DFT results

## amorphous ZrO2 between TiN(001) electrodes with 5.2 more O per nm², interstitial O (2.3 Å into the electrode from the electrode's outer plane; nearest its centre are O at 0.0 Å, Ti at 2.1 Å and Ti at 2.1 Å) in a stack
PBEsol on r²SCAN geometries results
remark: atoms' shifts narrowly missed their lab check; one small model of the interface; includes a wider rearrangement of the stack; atoms move off their sites
defect-induced N 1s XPS binding energy shift in the initial-state approximation, averaged over the 2 atoms forming the lower-valued of 2 sets located 3.0 Å from the center of the defect: -0.06 eV
mean initial-state N 1s core-level shift (CLS) in binding energy due to the defect for 3 atoms at 3.0 Å from its centre (higher in value of 2 inequivalent sets there): 0.01 eV

## GaN/Si$_{3}$N$_{4}$ heterostructure formed on the polar surfaces of GaN, N dangling bond (backed by three Ga) (charge 0; spin moment 1 μB; 1.0 Å into the GaN from the interface at the N face (000-1) of GaN; nearest its centre are N at 0.0 Å, Ga at 1.9 Å and Ga at 1.9 Å) in a stack
PBEsol on HSE06 geometries results
remark: atoms' shifts narrowly missed their lab check; one small model of the interface
defect-induced N 1s XPS binding energy shift in the initial-state approximation for the one atom of the higher-valued of 2 types located 3.1 Å from the center of the defect: 0.20 eV
defect-induced N 1s XPS binding energy shift in the initial-state approximation, averaged over the 4 atoms forming the lower-valued of 2 sets located 3.2 Å from the center of the defect: -0.05 eV
defect-induced N 1s XPS binding energy shift in the initial-state approximation for the one atom of the higher-valued of 2 types located 3.2 Å from the center of the defect: 0.06 eV
defect-induced N 1s BE shift in the initial-state approximation (one atom, 3.3 Å from the defect center): -0.05 eV